First-principles data

Within DFT (r2SCAN), AgCuCr2O4 (C2/m) (+6.75% shear strain between [100] and [010]) is found to have a magnetization M of 0.8 μ_B/atom.
Within PET-MAD-S 1.6 (machine-learned potential), hexagonal LiNa5Se6 (P-62m, #189) (remark: without LO-TO splitting) is found to have a top zone-centre optical mode of 259 cm⁻¹.
Within DFT (PBEsol), In3Ag3P2 (Pmmm) (on the lattice of Na3Ag3P2) is found to have a computed bandgap of 0.0 eV.
Within DFT (LDA), trigonal ordered Mg0.75Zn0.25O (P3m1, #156) is found to have a static dielectric constant κ of 6.
Within DFT (PBE), HfGe2SiO8 (C2) is found to have a frequency of the lowest Γ-point optical mode (negative values denote imaginary frequencies) of 38.43 cm⁻¹.
orthorhombic Al2ScLaO6 (Imm2, #44) was studied in WC, where its computed bandgap equals 3.7 eV.
low quartz (SiO2) (+2% biaxial strain in the (0001) plane) was studied in GW (G₀W₀@PBE), where its computed bandgap equals 8.6 eV. In experiments on unstrained SiO2 (quartz, P3121), the band gap is 9.0 eV (approximate).
trigonal ZnHgCdS3 (P3m1, #156) (-2.4% biaxial strain in the (0001) plane) was studied in DFT (PBEsol), where its E_strained − E_unstrained equals 9.161 meV/atom and its average in-plane stress (tensile positive) equals -2.546 GPa.